crystal & case & theory & work function [eV] \\
\hline
Z phase (CrTaN) & (100)-oriented surface, film thickness 7.5 Å & TM & 4.25 \\